According to RPBE, ThTe2 [P-3m1] (compare: structure) has a bandgap computed using the RPBE functional of 1.82 eV.
At the RPBE level, Th3Pb2O8 [I4/mmm] (compare: mixture) shows a bandgap computed using the RPBE functional of 2.26 eV.
According to RPBE, Be4KSbO7 [P63mc] (compare: mixture) has a bandgap computed using the RPBE functional of 3.03 eV.
At the RPBE level, UNiSi [Pnma] (compare: mixture) shows a bandgap computed using the RPBE functional of 0.00 eV.